| formula | system | method | remark | average bond length for the stretching mode [Å] |
|---|---|---|---|---|
| amorphous SiO2 with 4.1 OH per nm² | band of the Si-O stretch of OH bonded to Si (mixed with the Si-O stretch of O bonded to Hf and Si; 2 modes per cell) at the reacting site after the step O-H* + O-Hf(C5H5)(NMe2)2* → (O)2Hf(C5H5)(NMe2)* + HNMe2 (earlier: HfCp(NMe2)3 binds at O-H and loses NMe2 as HNMe2), 1.5 nm² cell | rev-vdW-DF2 | one small patch, and a learned potential made the glass; the product may have lower forms | 1.620 |